First-principles data

Q: What does PBEsol ΔSCF on r2SCAN geometries give for Hf_Si-P_Si in beta-silicon nitride (No. 176) (charge +1, atom: Hf with 5 N at 1.98 to 2.78 Å, part of the defect) (remark: such values missed their lab check, which had only other elements; the frozen core may make Hf's shifts 10 to 20% too large)?
A: The Hf 4f core-level shift with respect to Hf_Si in the 0 charge state is 0.64 eV.